Computed values

Si(100)-(2×1):F with one F per dimer atom, etch step (*Si)SnF3 + HF(g) → *SiH + SnF4(g) (HF breaking the last Sn-Si back bond; once the site has reacted with 2 F2; Sn in place of the reacting Si atom), lateral cell size: 1.18 nm² by HSE06-D3(BJ)//r²SCAN+rVV10 (remark: not checked against measurements; may include the relief of strain in an etched pit) → reaction energy (from the separated reactants to the separated products) 0.78 eV, reaction energy (from the separated reactants to the adsorbed products, before desorption) 0.50 eV, desorption energy of the gaseous product 0.27 eV
m-HfO2, point defect Fe_i, charge +2, spin 2, about Ci symmetry, nucleus: Hf with 7 O at 2.03 to 2.24 Å, 3.79 Å from the atom with the most spin, mean of 2 alike by HSE06 (remark: hardly checked against measurements for such a metal; the isotropic part lacks core polarization) → principal ¹⁷⁷Hf hyperfine value (smallest in size) 1.36 MHz, principal ¹⁷⁷Hf hyperfine value (middle in size) 1.42 MHz, principal ¹⁷⁷Hf hyperfine value (largest in size) 2.01 MHz
first transition state in the aqueous cleavage of the Si-H bond of Si(GeH3)(SiH3)(OH)-H (a cluster model of SiGe) by OH⁻, 3 further explicit waters, etchant at 1 mol/L, associative path; at this point: Si-O forms and H transfer by B3LYP-D4/C-PCM → Si-H distance (bond to the leaving group) 1.478 Å, magnitude of the imaginary frequency 676 cm-1, Si-O distance (forming bond) 2.590 Å, angle between the forming bond and the bond to the leaving group 73 degrees
oxidative attack of H2SO5 on the Si–Ge bond of the Si(GeH3)(OH)2–GeH3 cluster model of SiGe in water, +3 explicit H2O, [preassociated etchant] = 1 M, one-step oxidation by r²SCAN-D4/SMD//B3LYP-D4 (remark: this method missed its lab check; a structure keeps a stray imaginary mode) → Gibbs energy of the transition state relative to the separated reactants (Si-O forms, Ge-O forms, Si-Ge breaks, O-O breaks and 2 H transfers, 25 °C) 48.2 kJ/mol
N_O defect in a-In-Ga-Zn-O with a cation ratio of In:Ga:Zn = 2:1:1, charge -1, as a nitride ion, with N bonded to Ga at 1.85 Å, In at 2.04 Å, In at 2.08 Å by r²SCAN (remark: a learned potential made the glass) → highest harmonic wavenumber of the defect's atoms, with the host held 731 cm-1, Bader charge of that N -1.50 e
bare TiN(100), reaction [C6H3N3]H* + RuO4 → [C6H3N3]ORuO2(OH)* at a full inhibitor layer of benzotriazole (bound by benzotriazole → C6H4N3* + ½ H2; 5.0 per nm²), 1.78 nm² cell by r²SCAN+rVV10 (remark: not checked against measurements; from a constrained structure, not a true saddle; the true top may be higher) → transition-state energy (relative to the separated reactants) -0.09 eV
the aqueous oxidation of the Ge-Ge bond of GeH(GeH3)(OH)-GeH3 (a cluster model of germanium) by peracetic acid, 3 further explicit waters, etchant at 1 mol/L, multistep oxidation by r²SCAN-D4/SMD//B3LYP-D4 (remark: this method missed its lab check; in ωB97M-V/SMD it lies below a neighboring minimum, so is no barrier from that side) → Gibbs energy of the second transition state relative to the separated reactants (2 H transfers, 25 °C) 63.8 kJ/mol
a-SiO2 slab with 4.1 surface OH per nm², reaction O-H* + MoO2Cl2 → O-MoO2Cl* + HCl at a full inhibitor layer of pyridine (bound by pyridine → pyridine*; 2.1 per nm²), less one molecule per cell,, A = 1.45 nm², P = 10 Pa by transition-state theory on ωB97M-V//r²SCAN+rVV10 (remark: not checked against measurements; one patch of a glass that a learned potential made; the slab has a lower form; with estimated vibrations) → Arrhenius activation energy of the reaction from the adsorbed state (400 °C) 0.95 eV, log10 of the rate constant of the reaction from the adsorbed state in s⁻¹ (400 °C) 6.1, log10 of the reverse rate constant in s⁻¹ (400 °C) 11.2, log10 of the reaction probability per collision (400 °C) -4.1
zb-AlN:Nd with Nd on 8.33% of cation sites, fully relaxed, single Al44Nd4N48 SQS by r²SCAN+rVV10 (remark: not checked against measurements) → energy relative to the wurtzite phase 49.3 meV per formula unit
bond cleavage in gaseous POF⁻ yielding PO⁻ and a neutral F atom by ωB97M-V//ωB97X-D3(BJ) (remark: not checked against measurements) → dissociation energy at 0 K 5.31 eV
gas-phase reaction C6H5NH2 + SiH(NH2)3 → H2 + Si(NH2)3(NHC6H5), second reactant: a molecular model of a hydride on nitride; surface modeled: silicon nitride by transition-state theory with Eckart tunneling on ωB97M-V//ωB97X-D3(BJ) (remark: not checked against measurements) → log10 of the reaction probability per collision (100 °C, high-pressure limit) -25.4, log10 of the reaction probability per collision (200 °C, high-pressure limit) -21.7, log10 of the reaction probability per collision (300 °C, high-pressure limit) -19.1, log10 of the reaction probability per collision (400 °C, high-pressure limit) -17.3
InGaZnO4 in a low-density amorphous state at 5.53 g/cm³, Ga atom (bonded to 4 O; 3.41 Å from the defect) at an O vacancy holding two H (charge 0; as two H on metals; the missing O was bonded to 3 In and 1 Ga; nearest metals Ga at 1.9 Å, In at 2.3 Å, In at 2.4 Å, In at 2.8 Å and In at 3.6 Å) by HSE06 on r²SCAN geometries (remark: such values missed their lab check; a learned potential made the glass; includes a lasting rearrangement of the glass) → quadrupole coupling C_Q of ⁷¹Ga -12.3 MHz
reaction Ru(Me-amd)2(CO)2* → Ru(CH3NC(CH3)NCH2)(Me-amd)(CO)2* + H* on Ru(0001) precovered with 10.1 H per nm², 1.59 nm² cell, Me-amd: N,N'-dimethylacetamidinate by harmonic transition-state theory on rev-vdW-DF2 (remark: this method missed its lab check on clean surfaces' barriers; the search may have missed a lower arrangement of the layer; any barrier to entering the layer is left out; may be too fast, as any rise to the separated fragments isn't counted) → log10 of the reaction probability per collision from the gas (300 °C, if the layer doesn't block it) 0.0
a-Si3N4 with 4.3 NH2/nm² and 4.3 NH/nm², MoCl5 adsorbed on a full inhibitor layer of butanoic acid (bound by nPrCOOH + NH2* → C4H7O2* + NH3; 4.3 per nm²), less one molecule per cell,, A = 1.16 nm², P = 10 Pa by transition-state theory on r²SCAN+rVV10 (remark: not checked against measurements; one patch of a glass that a learned potential made; the slab has a lower form; with estimated vibrations) → log10 of the equilibrium fractional coverage by the intact molecule, ignoring reactions (400 °C) -7.8
a-GaZnO (Ga:Zn = 2:1), Ga atom (bonded to 4 O and 1 H; to 5 O without the defect; 1.79 Å from the defect) at an O vacancy holding one H (charge +1; as H on metal; the missing O was bonded to 3 Ga; nearest metals Ga at 1.8 Å, Ga at 2.0 Å, Ga at 2.3 Å, Zn at 3.2 Å and Ga at 3.3 Å) by LAK on r²SCAN geometries (remark: such values missed their lab check; a learned potential made the glass) → quadrupole coupling C_Q of ⁷¹Ga 18.0 MHz
B2 MgAu, r2SCAN lattice parameters and atomic positions by LAK → ballistic conductance per area (across the (001) plane) 0.821 ×10¹⁵ S/m², ballistic conductance per area (across the (110) plane) 0.852 ×10¹⁵ S/m², ballistic conductance per area (across the (111) plane) 0.896 ×10¹⁵ S/m²
a single Pt adatom on W(110) by r²SCAN+rVV10 → distance to the nearest W atom (at its lowest site) 2.52 Å, height above the clean surface's outermost atom (at its lowest site) 1.90 Å, Bader charge (at its lowest site) -0.81 e, magnitude of its Hirshfeld spin moment (at its lowest site) 0.00 μB
Ta substituting for Si at the Σ11 (113)[1-10] symmetric tilt grain boundary in fluorite CoSi2, substituting on the most compressed Si site, one solute atom per 0.94 nm² by r²SCAN (remark: not checked against measurements; the solute relaxes over 1 Å off that site) → segregation energy from a substitutional site in bulk CoSi2 (negative if bound) 0.19 eV
gas-phase oxidative addition CoCp(CO) + CH3CH2I → Co(C2H5)CpI(CO) by transition-state theory with Eckart tunneling on r²SCAN-D4//ωB97X-D3(BJ) (remark: the same calculation in ωB97M-V missed its lab check on rates; needs a change of spin, so may be far slower; may be far slower at low pressure; backside and radical paths weren't searched) → log10 of the rate constant in cm³ molecule⁻¹ s⁻¹ (100 °C, triplet path, high-pressure limit) -18.5, log10 of the rate constant in cm³ molecule⁻¹ s⁻¹ (200 °C, triplet path, high-pressure limit) -17.7, log10 of the rate constant in cm³ molecule⁻¹ s⁻¹ (300 °C, triplet path, high-pressure limit) -17.1, log10 of the rate constant in cm³ molecule⁻¹ s⁻¹ (400 °C, triplet path, high-pressure limit) -16.7
the reaction SiH3I* → SiH2I* + H* on Si-terminated IrSi(011) (axes b < a < c) by harmonic transition-state theory on rev-vdW-DF2 (remark: this method missed its lab check on barriers; the saddle has no imaginary mode on a rigid slab; it probably has a faster way to split; the saddle is mainly another motion than the bond's breaking) → log10 of the forward rate constant in s⁻¹ (200 °C) 12.2, log10 of the forward rate constant in s⁻¹ (300 °C) 12.2, log10 of the forward rate constant in s⁻¹ (400 °C) 12.2, log10 of the backward rate constant in s⁻¹ (300 °C, per site at unit coverages) -1.9, log10 of the reaction probability per collision from the gas (300 °C) 0.0
hexagonal La2O3, point defect O_i, charge +1, spin 1/2, about Ci symmetry, nucleus: La with 7 O at 2.28 to 2.73 Å, 2.55 Å from the atom with the most spin, mean of 2 alike by DD-PBE0 on HSE06 geometries (remark: this charge is never the stable one) → net spin on the atom (in its Voronoi cell) 0.009 electrons
Al3Ti [I4/mmm], chemical (antisite) disorder, D0₂₂-type, Bragg-Williams order parameter 0.50, ordered: 1, random: 0 by r²SCAN on PBEsol geometries (remark: a cell changed shape, which a film might not allow) → density of states at the Fermi level 0.51 states/(eV atom), energy above the perfect crystal 0.176 eV/atom
wz-AlN:Mg,Ti with 16.7% Mg and 16.7% Ti as percentages of all cation sites, (0001) film, biaxial strain ε = -1%, one quasi-random cation arrangement in an Al32Mg8Ti8N48 cell by r²SCAN+rVV10 → density 3.361 g/cm³, effective polar phonon frequency (perpendicular to c) 639 cm-1, effective polar phonon frequency (along c) 566 cm-1
hydroxylated ZrO2(-111) in the monoclinic phase, with 4.5 bridging OH/nm², reaction MoCl5 → MoCl4* + Cl* at a full inhibitor layer of aniline (bound by aniline + OH* → C6H6N* + H2O; 2.3 per nm²), less one molecule per cell,, A = 1.33 nm², P = 10 Pa by transition-state theory on HSE06-D3(BJ)//r²SCAN+rVV10 (remark: not checked against measurements; with estimated vibrations) → log10 of the rate constant of the reaction from the adsorbed state in s⁻¹ (400 °C) 9.6